DFT results

## tetragonal ZnAgLiGeTe4 in No. 82
SCAN results
remark: doubtful: it includes the strain energy of another functional's geometry
energy relative to the composition-weighted average of Li2ZnGeTe4 and Ag2ZnGeTe4 in their I-42m forms: -1.753 meV/atom